Calculated properties

crystal	symmetry	system	functional	remark	result
gas-phase protolysis Mo(CH2CHCH2)Cp(CO)2 + (CH3)2NNH2 → Mo(CH3N(CH3)NH)Cp(CO)2 + CH3CHCH2	-	-	transition-state theory with Eckart tunneling on PW6B95-D3(BJ)//ωB97X-D3(BJ)	the same calculation in ωB97M-V missed its lab check on rates	decadic logarithm of the reaction rate constant in cm³ per molecule per second at 100 °C in the high-pressure limit -31.8; decadic logarithm of the reaction rate constant in cm³ per molecule per second at 200 °C in the high-pressure limit -28.5; decadic logarithm of the reaction rate constant in cm³ per molecule per second at 300 °C in the high-pressure limit -26.2; decadic logarithm of the reaction rate constant in cm³ per molecule per second at 400 °C in the high-pressure limit -24.6
wurtzite AlN	P63mc	Hf on Al's site next to Li on Al's site, charge 0, spin 1/2, about C1 symmetry, nucleus: Al with 4 N at 1.87 to 1.89 Å, 1.89 Å from the atom with the most spin, the lower in isotropic coupling's size of 2 such	DD-PBE0 on HSE06 geometries	the sign means little, as η is near 1	²⁷Al CQ 3.24 MHz
amorphous Ga-Zn-O with Ga:Zn = 5:1	-	O atom (bonded to 3 Ga; 3.78 Å from the defect) at an O vacancy (charge 0; the missing O was bonded to 3 Ga; nearest metals Ga at 1.6 Å, Ga at 1.7 Å, Ga at 2.3 Å, Ga at 3.2 Å and Ga at 3.3 Å)	r²SCAN	such values missed their lab check; a learned potential made the glass; includes a lasting rearrangement of the glass	oxygen-17 quadrupolar coupling C_Q 6.03 MHz; EFG asymmetry parameter η 0.29
diamond cubic Si	-	S_Si–Se_Si complex, lowest-energy structure taken separately for each charge	r²SCAN	-	relaxation volume (charge state +2, electron reservoir at the VBM) 6.6 Å3; relaxation volume at charge +2, Fermi level at the bottom of the conduction band 0.9 Å3; dE_f/dε_∥ ((001) biaxial strain, tension positive, charge state +2, EF = E_VBM) -50 meV/%; minimum ∂E_form/∂ε over orientations, uniaxial tension along [110] with lateral relaxation, charge state +2, Fermi level at Ev -86 meV/%; formation energy change per unit tensile strain under [110] uniaxial stress, highest value over orientations, q = +2, EF at the valence band maximum 39 meV/%
H_i near the interfaces of Hf0.5Zr0.5O2 with a SiO2 interlayer on Si(001)	-	SiO2/Si(001) interface 1 (upper Si face), 0.7 Å into the a-SiO2, bound to 2 Si in the +1 charge state and 1 Si in the -1 state	HSE	one site in one model; its rebonding leaves an atom further out short of a bond; this method missed its lab check	isotropic Si-29 hyperfine coupling constant of the atom with the largest spin density, charge state 0 -310.6 MHz
water-solvated [Ca(H2SiO4)(H2O)6] complex	-	capped octahedral, singlet, ligand bound by 1 O, protonated at O ×2; ligand, in any protonation state: silicate	B3LYP-D4/C-PCM with no outer waters	-	largest harmonic wavenumber 3852 cm⁻¹
dissociation step *CH3OH → *CH3 + *OH on Cl/Rh(211) with 5.6 Cl atoms per nm² already on the surface	-	slab area 1.07 × 10⁻¹⁴ cm² per cell	r2SCAN+rVV10//rev-vdW-DF2	the same calculation in rev-vdW-DF2 missed its lab check on clean surfaces' barriers; the slab's lower magnetic state isn't used	Ea from the adsorbed reactant 1.94 eV; ETS − E(separately adsorbed products) 1.76 eV; apparent activation barrier, referenced to the gas-phase reactant 1.00 eV; change in transition-state energy from the clean surface, with both energies relative to the gas 0.53 eV
α-CaF2	-	point defect F_i, M_tot = 0 μ_B at q = +1, M_tot = 1 μ_B at q = 0	HSE06 + one-dimensional multiphonon theory	the spin is unsure; may be a broken-symmetry spin state; one vibration describes it poorly; such values missed their lab check badly, and real capture can be far faster	direct nonradiative multiphonon hole capture cross section at T = 300 K, initial charge state 0 1.8e-18 cm²; direct nonradiative multiphonon hole capture cross section at T = 150 K, initial charge state 0 1.8e-21 cm²; direct nonradiative multiphonon hole capture cross section at T = 450 K, initial charge state 0 1.9e-17 cm²; hole trapping coefficient at 300 K via direct multiphonon emission, trap charge state 0 prior to capture 1.1e-11 cm³/s; activation energy of the hole capture cross section near 300 K for charge state 0 0.18 eV
an extra La atom in amorphous Ru50Ti50	-	relaxed from the largest voids, mean over sites	RPBE on r2SCAN geometries	not checked against measurements; a learned potential made the glass	heat of solution relative to bulk La 1.41 eV; solution energy at the saddle point of the lowest-barrier hop, relative to bulk La 2.58 eV
Ta(CH3)3Cl2* → Ta(CH2)(CH3)2Cl2* + H* on Al3Ta(110), Al-terminated, 7.2 CH3 nm⁻² precoverage	-	slab area 1.4 × 10⁻¹⁴ cm² per cell	harmonic transition-state theory on optB88-vdW//rev-vdW-DF2	the same calculation in rev-vdW-DF2 missed its lab check on clean surfaces' barriers; the layer has a lower arrangement that the search missed; a lower path may have been missed; may be too fast, as any rise to the separated fragments isn't counted	decadic logarithm of the forward rate coefficient in s⁻¹ at 200 °C -6.0; decadic logarithm of the forward rate coefficient in s⁻¹ at 300 °C -3.0; decadic logarithm of the forward rate coefficient in s⁻¹ at 400 °C -0.8; log10 of the reactive sticking coefficient at 300 °C, neglecting site blocking by the layer -16.3
alpha-Al2O3	R-3c	N on O's site next to Zn on Al's site, charge 0, spin 1, about C1 symmetry, nucleus: Al with 5 O at 1.84 to 1.96 Å and 1 N at 1.94 Å, 1.94 Å from the atom with the most spin	r2SCAN on HSE06 geometries	the isotropic part lacks core polarization	isotropic hyperfine parameter a for ²⁷Al -15.0 MHz; b(²⁷Al) = (A∥ − A_iso)/2 2.03 MHz
SnF4 (001) surface	-	reaction Sn(SCH3)3* + F* + CH3SH(g) → Sn(SCH3)4* + HF(g) at a top Sn atom (originally bonded to 6 F), periodic surface cell, 1.65 nm² in area	rev-vdW-DF2//r2SCAN+rVV10	not checked against measurements; a state may be metastable	reaction energy for uptake of the ligand -0.25 eV
transfer of the cyclic ligand from Mo(cyclo[CCHCHCHCH])* to the Si-terminated Mo5Si3(110) surface, leaving a bare Mo adatom	-	-	rev-vdW-DF2	this method puts whole depositions too far uphill	reaction energy for separately adsorbed reactants and products 1.70 eV
ordered Hf0.5Zr0.5O2	Pc	La_Zr–Y_Hf complex, spin-1/2 center of approximate C1 symmetry in the -1 charge state, polar o-phase, Hf and Zr ordered on alternate (001) planes	DD-PBE0 on HSE06 geometries	this charge is never the stable one	combined contribution of all hafnium atoms to the net spin magnetisation -0.01 electrons; combined contribution of all lanthanum atoms to the net spin magnetisation 0.03 electrons; combined contribution of all oxygen atoms to the net spin magnetisation 0.99 electrons; combined contribution of all yttrium atoms to the net spin magnetisation 0.00 electrons; combined contribution of all zirconium atoms to the net spin magnetisation -0.02 electrons
AlCTi2	P63/mmc	point defect F_i, ground-state configuration, F adjacent to 3 Al and 2 Ti	r²SCAN	rough, from a coarse k-mesh	V_rel 0.9 Å3
the reaction Co(CH3C(O)CC(CH3)O)(acac)* → Co(acac)* + CH3C(O)CC(CH3)O* on Co/Si-terminated CoSi2(110)	-	acac: acetylacetonate	RPBE//rev-vdW-DF2	the barrier may be too low, as DFT didn't follow the whole path; the barrier may be far too high, as the path may not begin at the reactant's lowest pose	Ea from the adsorbed reactant 0.68 eV
gas-phase ion-pair formation e⁻ + PtCpMe3 → PtCpMe2⁺ + CH3⁻ + e⁻	-	-	PBE0-D3(BJ)//ωB97X-D3(BJ)	not checked against measurements	thermochemical onset at 0 K 9.15 eV
a-HfO2 on a-Al2O3	-	Hf atom (bonded to 7 O at 1.99 to 2.50 Å; 2.9 Å from the defect's centre; 1.0 Å into the amorphous HfO2 from the interface) at interstitial H (charge +1; 0.6 Å into the amorphous HfO2 from the interface) in a stack	r2SCAN ΔSCF on HSE06 geometries	atoms' shifts narrowly missed their lab check; one small model of the interface; includes a wider rearrangement of the stack; the frozen core made Hf's shifts 21% too large in test molecules	core-level shift (CLS) of Hf 4f from its mean binding energy inside the pristine (defect-free) amorphous HfO2 0.65 eV
wurtzite GaN	P63mc	Al on Ga's site next to F on N's site, charge +1, spin 1/2, about Cs symmetry, nucleus: Al with 1 F at 1.81 Å and 3 N at 1.85 to 1.86 Å, part of the defect, 3.56 Å from the atom with the most spin	HSE	this charge is never the stable one; the isotropic part lacks core polarization	isotropic hyperfine parameter a for ²⁷Al 1.42 MHz; b(²⁷Al) = (A∥ − A_iso)/2 1.47 MHz
bond scission SiH3Cl* → SiH3* + Cl* on Ru/Si-terminated CsCl-structure RuSi(110) bearing 16.5 Ru per nm²	-	slab area 0.97 × 10⁻¹⁴ cm² per cell	harmonic transition-state theory on optB88-vdW//rev-vdW-DF2	the same calculation in rev-vdW-DF2 missed its lab check on clean surfaces' barriers; the surface itself rearranges; the program warned about an electronic state; only an estimate, as no saddle converged; may be too fast, as any rise to the separated fragments isn't counted; a reactant or product has no intact minimum	log10 of the reverse rate constant in s⁻¹ at 300 °C, per site at unit coverages -12.2
baddeleyite (O2Zr)	-	Al_Zr–Ta_Zr complex, charge +1, spin 1/2, about C1 symmetry, nucleus: Zr with 7 O at 2.04 to 2.36 Å, 2.36 Å from the atom with the most spin	HSE	a lower, rearranged state exists	⁹¹Zr nuclear quadrupole coupling constant (NQCC) -39.1 MHz; EFG asymmetry parameter η 0.76; site spin magnetisation (Voronoi-cell integration) -0.009 electrons; site-projected net spin of s character (PAW sphere) -0.002 electrons; p-orbital spin population in the atom's PAW sphere -0.001 electrons; d-orbital spin population in the atom's PAW sphere -0.006 electrons
wurtzite ZnO	P63mc	Li on Zn's site next to S on O's site, charge 0, spin 1/2, about Cs symmetry, nucleus: O with 4 Zn at 1.95 to 1.99 Å, 3.34 Å from the atom with the most spin, mean of 2 alike	PBEsol on HSE06 geometries	this charge is never the stable one	a_iso(¹⁷O) -3.06 MHz; electron–nuclear dipolar coupling constant T for ¹⁷O (A∥ = A_iso + 2T) -6.26 MHz; ¹⁷O quadrupolar coupling constant CQ -0.77 MHz; site spin magnetisation (Voronoi-cell integration) 0.038 electrons
(CH3)2NNH2 adsorbed on Ru(0001) precovered with 4.9 C2H5 per nm²	-	1.02 nm² cell	r2SCAN+rVV10//rev-vdW-DF2	the same calculation in rev-vdW-DF2 missed its lab check on clean surfaces; the layer has a lower arrangement that the search missed; the search may have missed a lower arrangement of the layer	adsorption energy (negative values indicate binding) -1.09 eV; E_ads − E_ads(clean surface), positive if weaker 0.97 eV
amorphous indium gallium zinc oxide with an atomic ratio of In:Ga:Zn = 3:2:1	-	O atom (bonded to 2 In and 1 Ga; 3.03 Å from the defect) at an O vacancy (charge +2; the missing O was bonded to 4 In; nearest metals In at 2.4 Å, In at 2.4 Å, In at 2.6 Å, In at 2.7 Å and Ga at 3.3 Å)	HSE06 on r2SCAN geometries	such values missed their lab check; a learned potential made the glass; includes a lasting rearrangement of the glass	oxygen-17 quadrupolar coupling C_Q 5.36 MHz